DFT results

- full-Heusler SnNi<sub>2</sub>V: RPA@PBEsol (remark: doubtful: it includes the strain energy of another functional's geometry) formation energy from the elements -0.21 eV atom⁻¹